Computed values

HSE06 hybrid DFT gives K2SrPbGe2O7 in P3 (remark: doubtful: the cell and its end members may not have kept one structure) an enthalpy of mixing ΔH$_{mix}$ from the P-3 end members K$_{2}$Pb$_{2}$Ge$_{2}$O$_{7}$ and K$_{2}$Sr$_{2}$Ge$_{2}$O$_{7}$ of 2.910 meV per atom.